Task: estimate the MS0 result for Mg4S2SeTe in Cm, monoclinic (remark: doubtful).
Answer: electron effective mass 0.31 m_e